r2SCAN predicts that the (110) Ta4W5Mo surface in P4/mmm (6.8 Å thin film) has a work function of 4.79 eV.